Co3NiSi8 in No. 139, under uniaxial strain of +1.5% in the [110] direction, other dimensions fixed | DFT-PBE | DOS within ~0.4 eV of EF: 0.285 states/eV per atom | strain energy Es: 2.560 meV per atom | axial stress under uniaxial loading (tensile positive): 4.045 GPa
ordered InAs0.5Sb0.5 in No. 115 | SCAN | formation enthalpy: -0.24 eV atom⁻¹
Li2PdH4 in No. 139, +3% (001) biaxial strain, out-of-plane dimension fixed | DFT-PBE | strain energy Es: 3.944 meV per atom | average of the two in-plane principal stresses (tension taken as positive): 2.404 GPa
TiMoH in No. 8 | PET-OMat-S (machine-learned potential) | wavenumber of the lowest-lying optical phonon at the Brillouin zone centre (negative if imaginary): 178.2 1/cm
Y2Mn2AlSb in No. 38 | RPBE | calculated energy gap: 0.00 eV
willemite-II Si3N4, -1% axial strain in the [111] direction | HSE06@PBE | calculated energy gap: 5.48 eV [expt.: unstrained Si3N4 (amorphous): band gap 5.0 eV (approximate value)]
Ruddlesden-Popper Sr2SnO4 in No. 139, (001)-plane biaxial strain: +0.5% | DFT-PBEsol | length of lattice vector a: 4.084 angstrom | cell length c: 12.52 angstrom | theoretical density: 5.695 g/cc | mean NN distance: 2.142 angstrom | shortest Sr–neighbor distance in the first coordination shell: 2.377 angstrom | longest center-to-vertex distance in the Sr coordination polyhedron: 2.377 angstrom [expt.: unstrained Sr2SnO4 (K2MgF4 type, I4/mmm): a = 4.037, c = 12.53 Å]
TiNi2Al3 in No. 164 | DFT-PBE | formation enthalpy: -0.31 eV atom⁻¹
Hf4Co7Ge6 in Im-3m | MACE-MPA-0 (machine-learned potential) | formation enthalpy: -0.59 eV atom⁻¹
ZrVS4, sheet | DFT-PBE | mean NN distance: 2.434 angstrom | vertical height h between the lowest and highest atoms: 2.969 angstrom | length of lattice vector a: 3.474 angstrom | unit-cell parameter b: 6.028 angstrom | mean Zr-site bond distance (CN = 6): 2.543 angstrom
InAlP2 in P-4m2, -1% biaxial strain in the (001) plane | DFT-PBE | static dielectric constant ε0: 12.1
Mg2Al5 in No. 139, +2.4% axial strain in the [110] direction | MEAM (force field) | average volume per atom: 18.5 Å³/atom